{"compound": "filled skutterudite CaFe4Sb12", "system": "FM state", "method": "WC", "net magnetic moment μ [μB/atom]": 0.11}
{"compound": "KYNiCl6", "space_group": "#149", "method": "HSE06", "net magnetic moment μ [μB/atom]": 0.22}